## GaIn4P2As3 in P1, nitrogen substituting for phosphorus (next to 1 Ga and 3 In), sublattice concentration 1/6
DFT-r2SCAN results
a-axis lattice constant: 4.140 Å
cell parameter along the b axis: 5.849 Å
cell parameter along the c axis: 11.01 Å
average of the 4 shortest interatomic distances from the doping site: 2.186 Å
change in average atomic volume: -3.346 %

## ZnPdLa in P31m, hafnium substituting for lanthanum, sublattice concentration 1/9
DFT-r2SCAN results
a-axis lattice constant: 7.429 Å
cell parameter along the c axis: 3.999 Å
average of the 11 shortest interatomic distances from the doping site: 3.031 Å
change in average atomic volume: -2.510 %

## Ni11Pt2CoMn2 in Pmmm
DFT-PBEsol results
a-axis lattice constant: 5.017 Å
cell parameter along the b axis: 5.032 Å
cell parameter along the c axis: 7.135 Å

## AlBa3O5 in I4/mcm, cadmium substituting for aluminum, sublattice concentration 1/8
DFT-r2SCAN results
a-axis lattice constant: 7.224 Å
cell parameter along the c axis: 11.79 Å
average of the 4 shortest interatomic distances from the doping site: 2.054 Å
change in average atomic volume: 1.023 %

## Ta7Se12 in C2/m, phosphorus substituting for selenium (site 2 of 4), sublattice concentration 1/24
r2SCAN+D3(BJ) results
a-axis lattice constant: 5.954 Å
cell parameter along the b axis: 10.31 Å
cell parameter along the c axis: 13.04 Å
average of the 4 shortest interatomic distances from the doping site: 2.483 Å
change in average atomic volume: -0.342 %

## wurtzite-stannite Cu2MgSiSe4, carbon substituting for selenium (site 3 of 3), sublattice concentration 1/16
DFT-r2SCAN results
a-axis lattice constant: 7.884 Å
cell parameter along the b axis: 6.784 Å
cell parameter along the c axis: 6.368 Å
average of the 4 shortest interatomic distances from the doping site: 1.945 Å
change in average atomic volume: -3.130 %

## TaWO4 in Cm
r2SCAN+D3(BJ) results
a-axis lattice constant: 9.989 Å
cell parameter along the b axis: 2.884 Å
cell parameter along the c axis: 5.011 Å

## Ca2SF2 in P-3m1
DFT-r2SCAN results
a-axis lattice constant: 3.916 Å
cell parameter along the c axis: 6.498 Å
density: 2.890 g/cm3
average nearest-neighbor distance: 2.434 Å
shortest interatomic contact: 2.339 Å

## Ga4Te2SeS, 2D sheet
DFT-r2SCAN results
a-axis lattice constant: 3.901 Å
cell parameter along the b axis: 13.40 Å
out-of-plane distance between the outermost atoms: 5.224 Å

## Sn2GeSi2 in P-1, arsenic substituting for germanium, sublattice concentration 1/6
DFT-r2SCAN results
a-axis lattice constant: 4.235 Å
cell parameter along the b axis: 5.933 Å
cell parameter along the c axis: 11.00 Å
average of the 4 shortest interatomic distances from the doping site: 2.604 Å
change in average atomic volume: 0.493 %

## Pd2BaPSb in Fmmm
DFT-r2SCAN results
a-axis lattice constant: 6.477 Å
cell parameter along the b axis: 6.480 Å
cell parameter along the c axis: 21.19 Å

## Nb2CrMn in P4/mmm
DFT-r2SCAN results
a-axis lattice constant: 4.340 Å
cell parameter along the c axis: 3.067 Å